DFT results

| Formula | System | Theory | Remark | Result |
|---|---|---|---|---|
| amorphous mixed oxide of indium, gallium and zinc in the atomic proportions 2:1:1 | hydroxyl's H at interstitial H (charge +1) | HSE06 on r2SCAN geometries | such values missed their lab check, which had only other elements; a learned potential made the glass; some sites aren't minima in HSE06; some sites include a lasting rearrangement of the glass | size of the quadrupole coupling C_Q of ²H (mean over 33 sites) 0.234 MHz; size of the quadrupole coupling C_Q of ²H (lowest of 33 sites) 0.142 MHz; size of the quadrupole coupling C_Q of ²H (highest of 33 sites) 0.301 MHz; scatter (1σ) of the size of the quadrupole coupling C_Q of ²H (over 33 sites) 0.048 MHz; size of the quadrupole coupling C_Q of ²H (mean over the 7 sites where its O is bonded to 2 In and 1 Zn) 0.235 MHz; size of the quadrupole coupling C_Q of ²H (mean over the 8 sites where its O is bonded to 3 In) 0.258 MHz |
| Ir(CH2CHCH2)(CH2CHCH)/Ir(100) | - | rev-vdW-DF2 | - | shortest bond from adsorbate Ir to surface Ir 2.62 Å; shortest bond from adsorbate C to surface Ir 2.06 Å; longest Ir-C bond length within the adsorbate 2.20 Å; longest C-C bond length within the adsorbate 1.49 Å |